| formula | space group | functional | theoretical band gap [eV] | experimental value |
|---|---|---|---|---|
| C₁₆H₈O₃ | P1̄ | hybrid DFT (HSE06) | 2.75 | - |
| Ca2Ni4RhSb3 | P-4m2 | DFT (r2SCAN) | 0.00 | - |
| AlBiSe₂ | C2/c | hybrid DFT (HSE06) | 0.00 | - |
| PtHf₆Sb₂ | P6̄2m | DFT (r2SCAN) | 0.00 | - |
| Au₃Rb₂Fr | P4/mmm | hybrid DFT (HSE06) | 0.56 | - |
| TlNaB₂Br₈ | R3̄ | hybrid DFT (HSE06) | 5.53 | - |
| K₂Co₃(P₂O₇)₂·2H₂O | P2₁/c | hybrid DFT (HSE06) | 4.78 | - |
| MgK₂H₄ | I4/mmm | GW (G0W0@r2SCAN) | 6.07 | - |
| Pt₆Ge₅ | P2₁/m | DFT (r2SCAN) | 0.00 | - |
| ordered Hg₀.₅Cd₀.₅Se | P4̄m2 | hybrid DFT (HSE06) | 0.64 | - |
| Zn₁₆CuY₂ | R3m | DFT (r2SCAN) | 0.00 | - |
| NaBi₃O₁₀P₂ | P1 | hybrid DFT (HSE06) | 4.64 | - |
| PbLi₂SiSeS₃ | Cm | hybrid DFT (HSE06) | 2.80 | - |
| TiAcRbO₄ | P2₁/m | hybrid DFT (HSE06) | 5.08 | - |
| Fr6Te2Se | Immm | r2SCAN+rVV10 | 1.58 | - |
| Mn₄GeS₈ | F222 | hybrid DFT (HSE06) | 1.02 | - |
| BSeS | P1̄ | hybrid DFT (HSE06) | 2.66 | - |
| Rb₂SrSe₂O₆ | R3̄m | hybrid DFT (HSE06) | 5.72 | - |
| Mn₃OF₈ | Cc | hybrid DFT (HSE06) | 2.44 | - |
| Na2Cr2SbS6 | C2/m | hybrid DFT (HSE06) | 0.63 | - |
| TiCrIrGa | F-43m | hybrid DFT (HSE06) | 0.00 | - |
| In₃ZnAsSe₄ | P1 | GW (G0W0@r2SCAN) | 1.89 | - |
| xanthoconite (Ag₃AsS₃) | - | hybrid DFT (HSE06) | 2.63 | Ag3AsS3 (R3c): band gap = 2.0 eV (approximate) |
| PuLaN₂ | R3̄m | DFT (r2SCAN) | 0.00 | - |
| MgNbPt2 | P4/mmm | DFT (r2SCAN) | 0.00 | - |
| Ti₂CeSrO₆ | I4̄2m | r2SCAN+U | 0.00 | - |
| SrZnC₂O₆ | R3̄ | hybrid DFT (HSE06) | 6.10 | - |
| Mn₄MgS₈ | R3̄m | hybrid DFT (HSE06) | 0.00 | - |
| ordered CsNa₀.₅Li₀.₅Te | P4̄m2 | hybrid DFT (HSE06) | 3.03 | - |
| C₂H₃KS₃ | P2₁/c | hybrid DFT (HSE06) | 3.28 | - |
| Cu₂CeLaO₂Se₂ | P4mm | hybrid DFT (HSE06) | 2.63 | - |
| C₁₈H₃₀Br₂N₆O₈ | P1̄ | hybrid DFT (HSE06) | 2.94 | - |